Computed values

We ran r²SCAN+rVV10 on the band of the rock of CH3 bonded to Hf (the lower in wavenumber of 2 such; one mode per cell) at the reacting site after the step O-H* + HfCp2Me2 → O-Hf(C5H5)2Me* + CH4 on α-cristobalite SiO2(101) slab bearing 4.9 single silanols (≡Si-OH) per square nanometer of surface (1.6 nm² cell) (remark: the product may have lower forms; less sure, as it couples to atoms that were held) and found that its contrib. of named motion to band is 75 %.